Computed values

4H-SiC (#186), N–N complex (N<sub>i</sub>–N<sub>i</sub>), 4H polytype, charge -2, on the C site with 4 Si at 1.88 to 1.90 Å, atom: N with 1 C at 1.44 Å and 2 Si at 1.67 to 1.75 Å, part of the defect by DFT (r2SCAN) → net Bader charge on N in the ground state -1.93 e
*RhCl(PF₃)₂ → *Rh(PF₃)₂ + *Cl on Rh(111) predosed with aluminum to 11.4 atoms nm⁻², surface cell area 1.57 nm² by harmonic transition-state theory on optB88-vdW//rev-vdW-DF2 (remark: the same calculation in rev-vdW-DF2 missed its lab check on clean surfaces' barriers; the surface itself rearranges; the layer rearranges into a lower form than its reference; an adsorbed state may be short-lived; it may split as it lands; counts from the reactant's rearranged layer; the top may be too high, as its layer is in a higher form than the reactant's; the search may have missed a lower arrangement of the layer; may be too fast, as any rise to the separated fragments isn't counted) → log10 of the rate constant of the forward reaction in s⁻¹ at 200 °C 11.7, log10 of the rate constant of the forward reaction in s⁻¹ at 300 °C 11.8, log10 of the rate constant of the forward reaction in s⁻¹ at 400 °C 12.0
a single Pd adatom at a B step (with a triangular microfacet) of Hf(0001) by DFT (PBEsol) (remark: the same calculation in r2SCAN+rVV10 missed its lab check on barriers) → terrace hopping barrier, upper terrace 0.249 eV, E<sub>d</sub> for hopping along the lower side of the step edge 0.121 eV, step-edge crossing barrier for a downward hop, referenced to the adatom at the upper edge 1.389 eV, ESB for a descending hop (descent transition state relative to terrace transition state) 1.139 eV, step-descent barrier by exchange, from the upper step edge 0.685 eV, E<sub>ES</sub> (exchange), descent saddle relative to terrace saddle 0.435 eV
the gas-phase protolysis VCl4 + CH3CH(CH3)OH → V(CH3CH(CH3)O)Cl3 + HCl by PW6B95-D3(BJ)//ωB97X-D3(BJ) (remark: the same calculation in ωB97M-V missed its lab check on transition metals' reaction enthalpies) → enthalpy of reaction at 298 K -25.2 kJ mol⁻¹
interstitial V in amorphous NbN, seeded in the largest open-volume sites and relaxed, site-averaged by RPBE on r²SCAN geometries (remark: the same calculation in r2SCAN missed its lab check; a learned potential made the glass; the electronic state varies in some hops; the glass settled further at some sites; other atoms move most in some hops; some hops don't start from their lowest state; single hops understate the barrier to diffusion) → lowest hopping barrier (single jump) 1.55 eV, solution energy at the transition state of the lowest-barrier hop (bulk V reference) 1.26 eV
reaction Cu(Me-amd)* → Cu(CH3NC(CH3)NCH2)* + H* on Al-terminated θ-CuAl2(001) precovered with 15.7 Al per nm², 1.46 nm² cell, Me-amd: N,N'-dimethylacetamidinate by harmonic transition-state theory on optB88-vdW//rev-vdW-DF2 (remark: the same calculation in rev-vdW-DF2 missed its lab check on clean surfaces' barriers; the surface itself rearranges; an adsorbed state may be short-lived; no saddle was found on the path; may be too fast, as any rise to the separated fragments isn't counted) → log10 of the rate constant of the forward reaction in s⁻¹ at 200 °C -0.9, log10 of the rate constant of the forward reaction in s⁻¹ at 300 °C 1.6, log10 of the rate constant of the forward reaction in s⁻¹ at 400 °C 3.4
polar Pca2₁ phase of HfO<sub>2</sub> with 3.12 cat.% Be and compensating vacancies on 1.56% of O sites, film orientation (111), biaxial strain -2%, alloy model: one Hf<sub>31</sub>BeO<sub>63</sub> SQS, domain state: single, tensor axes: 1 = long axis, 3 = P direction from the fluorite reference by r²SCAN+rVV10 (remark: not checked against measurements) → effective d<sub>33</sub> of a film clamped by its substrate, along the film normal -2.39 pm/V
MoC (#187), Be replacing C (BeC), element-rich limits at μ<sub>i</sub> = μ<sub>i</sub>(pure element) or where a vacancy formation energy reaches zero, other compounds neglected by optB86b-vdW on r²SCAN geometries (remark: not checked against measurements) → defect formation energy of dissolved Be, Mo-rich chemical potentials, bulk Be reference 2.61 eV, defect formation energy of dissolved Be, C-rich chemical potentials, bulk Be reference 3.06 eV
pristine Ru(0001) slab, band of the antisymmetric deformation of CH3 bonded to C (4 modes per cell) at the reacting site before the step ZnEt* → Zn* + Et* (earlier: ZnEt2 dissociates at its bond to Et), 1.0 nm² surface cell by rev-vdW-DF2 (remark: such values missed their lab check in r2SCAN+rVV10) → intensity-weighted harmonic frequency ΣI_iω_i/ΣI_i 1424 cm-1
gaseous V(OH)(OEt)3⁺, singlet, cation of: triethoxo(hydroxo)vanadium by ωB97X-D3(BJ) → ZPE 6.171 eV
amorphous In-Ga-Zn oxide (In:Ga:Zn = 1:3:6), O atom (bonded to 4 Zn; 3.88 Å from the defect) at an O vacancy (charge +2; the missing O was bonded to 1 Ga and 3 Zn; nearest metals Zn at 2.2 Å, Ga at 2.3 Å, Zn at 2.5 Å, Zn at 2.6 Å and Ga at 3.1 Å) by LAK on r²SCAN geometries (remark: such values missed their lab check; a learned potential made the glass; includes a lasting rearrangement of the glass) → ¹⁷O C_Q 2.30 MHz
the reaction Sc(N(CH3)2)3* → Sc(N(CH3)2)2* + N(CH3)2* on Sc/Si-terminated ScSi(010) (axes c < a < b) by rev-vdW-DF2 → Sc-N bond length in the transition state (breaking bond) 4.00 Å, TS imaginary mode frequency with a frozen slab (absolute value) 42 cm-1, net Bader charge on the adsorbate in the activated complex -0.80 e, ZPE correction to the forward barrier -0.05 eV
(101) surface of α-cristobalite SiO<sub>2</sub> with 4.9 Q³ silanols/nm², band of the bend of OH bonded to Si (mixed with the Si-O stretch of OH bonded to Si; motion of the slab's own bonds; the lower in wavenumber of 2 such; one mode per cell) at the reacting site after the step O-H* + Hf(MeCp)2Me(OMe) → O-Hf(MeCp)Me(OMe)* + MeCpH, 1.6 nm² surface cell by r²SCAN+rVV10 (remark: not checked against measurements; the product may have lower forms) → IR intensity per cell with the field normal to the surface 2.3 km/mol
ZrSi<sub>2</sub> (#63), suspended (110)-oriented film, 0.84 nm in thickness,, 14 atomic layers, symmetric Si termination, as-cut d<sub>12</sub> = 0.37 Å to the subsurface Si layer by DFT (r2SCAN) (remark: not checked against measurements) → energy per atom relative to the bulk crystal at 0 K (excess atoms referenced to diamond-structure Si) 0.437 eV atom⁻¹, E<sub>excess</sub>/A<sub>nominal</sub> at 0 K (surplus atoms vs. diamond Si) 1.75 J/m2
one S atom on unsupported defective graphene (single C vacancy) by RPBE-D3(0) on r²SCAN+rVV10 geometries (remark: r2SCAN+rVV10 missed the one such barrier measured; partly strain, at r2SCAN+rVV10's lattice constant) → penetration TS energy referenced to an adatom on the defect-free sheet -3.30 eV
Rh_2/h-La<sub>2</sub>O<sub>3</sub>(0001) (bare), most stable structure located, not reacted with the substrate by rev-vdW-DF2 (remark: the same calculation in r2SCAN+rVV10 missed its lab check) → binding energy per atom relative to isolated adatoms (positive = bound) 0.52 eV, single-atom removal energy, referenced to an isolated adatom on the surface 1.04 eV, E<sub>form</sub> per atom (vs. bulk metal) 2.91 eV, mean adsorption energy per atom relative to free atoms (positive = exothermic) 3.20 eV